Calculated properties

Calculations on C on As's site at the coherent twin boundary on (111) in BAs (space group F-43m) (a rotation twin, charge -1) with HSE06 on r2SCAN geometries (VASP) (remark: not checked against measurements; uncertain by about 0.005 eV from the potential step across the fault) yield a dopant segregation energy at the site closest to the fault plane, taken from the side of the polar fault with the lower dopant energy, negative values meaning segregation is favored of 0.098 eV and a minimum segregation energy over sites near the planar fault, for the side of the polar fault on which the defect has the lower energy, negative if bound to the fault of 0.013 eV. Calculations on scandium incorporated at one Al lattice site 2.9 Å beneath the NiAl(100) surface (Al-terminated) with r2SCAN+rVV10 on rescaled rev-vdW-DF2 geometries (remark: the same calculation in rev-vdW-DF2 missed its lab check on pure metals) yield a solute segregation energy (zero at the corresponding site 5.7 Å deep, negative where this site is more stable) of -0.26 eV. With RPBE on r2SCAN geometries, we obtain for Au on Hf's site at the I2 stacking fault on (0001) in Hf (space group P63/mmc) (remark: not checked against measurements) a segregation energy at the site closest to the fault plane (negative = bound) of -0.289 eV. Calculations on As in place of one Zr atom 4.3 Å below the Si-terminated ZrSi2(021) surface (axes c < a < b) with r2SCAN+rVV10 on rescaled rev-vdW-DF2 geometries (remark: the same calculation in rev-vdW-DF2 missed its lab check on pure metals; reference state: metastable, as a structure with a displaced host atom lies lower) yield a solute segregation energy (zero at the corresponding site 4.6 Å deep, negative where this site is more stable) of 0.24 eV. Calculations on interstitial Cu at the coherent twin boundary on (111) in indium arsenide (InAs) (space group F-43m, No. 216) (twinned by rotation, not reflection, net charge +1) with r²SCAN (remark: not checked against measurements) yield a minimum segregation energy over sites in the planar fault, for the side of the polar fault on which the defect has the lower energy, negative if bound to the fault of -0.021 eV. Calculations on Cl on N's site at the coherent twin boundary through the cations on (111) in hafnium nitride (HfN) (space group Fm-3m, No. 225) with PBEsol on r2SCAN geometries (remark: not checked against measurements; the reference site may not be converged) yield a segregation energy at the site closest to the fault plane (negative = bound) of -0.248 eV. With HSE06 on r2SCAN geometries, we obtain for Se on S's site at the intrinsic stacking fault on (111) in ZnS (space group F-43m) (charge 0) (remark: not checked against measurements) a segregation energy at the site closest to the fault plane (negative = bound) of 0.001 eV. Calculations on a single Sb-for-Ti substitution 4.2 Å deep in the Si-terminated C49-TiSi2(021) slab (axes a < c < b) with RPBE on rescaled rev-vdW-DF2 geometries (remark: the same calculation in rev-vdW-DF2 missed its lab check on pure metals; the real surface would probably be partly covered by its own adatoms; reference state: metastable, as a structure with a displaced host atom lies over 1 eV lower) yield a solute segregation energy (zero at the corresponding site 4.5 Å deep, negative where this site is more stable) of 0.22 eV. With PBEsol on r2SCAN geometries, we obtain for Ir on Ti's site at the I2 stacking fault on (0001) in titanium (Ti) (space group P6_3/mmc, No. 194) (remark: not checked against measurements) a segregation energy at the site closest to the fault plane (negative = bound) of -0.119 eV and a ΔE_seg (most favorable site near the fault, negative = segregation favored) of -0.221 eV. With RPBE on r2SCAN geometries, we obtain for Ru on Nb's site at the top of the slip by 1/2[1-11] on (110) in Nb (space group Im-3m) (remark: not checked against measurements) a segregation energy at the site closest to the fault plane (negative = bound) of 0.263 eV and a ΔE_seg (most favorable site near the fault, negative = segregation favored) of 0.017 eV. Calculations on O on C's site at the double Shockley stacking fault (6,2) on (0001) in SiC (space group P63mc) (4H polytype, Zhdanov numbers counted towards the Si face, charge 0) with HSE06 on r2SCAN geometries (remark: not checked against measurements; a lower structure may be missing) yield a segregation energy at the site closest to the fault plane (negative = bound) of -0.340 eV. With PBEsol on r2SCAN geometries, we obtain for P on Pt's site at the intrinsic stacking fault on (111) in Pt (space group Fm-3m) (remark: not checked against measurements; a lower structure may be missing) a segregation energy at the site closest to the fault plane (negative = bound) of -0.169 eV. Calculations on Os on Ag's site at the intrinsic stacking fault on (111) in silver (Ag) (space group Fm-3m, No. 225) with r²SCAN (remark: not checked against measurements) yield a segregation energy at the site closest to the fault plane (negative = bound) of 0.067 eV and a ΔE_seg (most favorable site near the fault, negative = segregation favored) of 0.002 eV. Calculations on Cu on Sc's site at the coherent twin boundary on (111) in scandium trialuminide (Al3Sc) (space group Pm-3m, No. 221) (mirror twin) with PBEsol on rescaled r2SCAN geometries (VASP) (remark: not checked against measurements; the reference site may not be converged) yield a segregation energy at the site closest to the fault plane (negative = bound) of -0.135 eV and a ΔE_seg (most favorable site near the fault, negative = segregation favored) of -0.213 eV. Calculations on interstitial Na at the coherent twin boundary on (111) in boron phosphide (BP) (space group F-43m, No. 216) (twinned by rotation, not reflection, net charge +1) with r2SCAN (VASP) (remark: not checked against measurements; uncertain by about 0.005 eV from the potential step across the fault) yield a minimum segregation energy over sites in the planar fault, for the side of the polar fault on which the defect has the lower energy, negative if bound to the fault of -1.002 eV. Calculations on a single Ta_Ti substitution 2.2 Å below the (100) surface of TiN with rev-vdW-DF2 (remark: this method missed its lab check on pure metals; reference state: run without spin, though it may be magnetic) yield a solute segregation energy (zero at the corresponding site 4.2 Å deep, negative where this site is more stable) of 0.08 eV. Calculations on Ir in place of one Si atom in the top plane of the Si-terminated IrSi(011) surface (axes b < a < c) with BEEF-vdW on rescaled rev-vdW-DF2 geometries (remark: the same calculation in rev-vdW-DF2 missed its lab check on pure metals; reference state: a whole plane shifted sideways, so it may depend on the slab's size) yield a solute segregation energy (zero at the corresponding site 4.5 Å deep, negative where this site is more stable) of -0.76 eV. With PBEsol on r2SCAN geometries, we obtain for Cr on Rh's site at the intrinsic stacking fault on (111) in Rh (space group Fm-3m) (remark: not checked against measurements; this method finds another magnetic state) a segregation energy at the site closest to the fault plane (negative = bound) of -0.121 eV and a segregation energy to the near-fault site favored by r2SCAN, though not by this method, with negative values indicating binding of -0.090 eV.